Compound	Functional	Remark	H$_{TS}$ − ΣH(separated reactants) at 298 K, one step [kJ mol⁻¹]	ΔG‡ (298 K, 1 bar), one step, relative to separated reactants [kJ mol⁻¹]	ΔG‡ (500 K, 1 bar), one step, relative to separated reactants [kJ mol⁻¹]	ΔG‡ (700 K, 1 bar), one step, relative to separated reactants [kJ mol⁻¹]
gas-phase reaction WOCl4 + H2 → W(O)HCl3 + HCl	ωB97M-V//PBE0-D3(BJ)	not checked against measurements	158.4	190	214	238